DFT results

* In4NSbAs2 (Pmm2): r2SCAN+D3(BJ)-ATM+SOC In4NSb3–In4NAs3 mixing energy (Pmm2 endmembers as reference) -2.485 meV/atom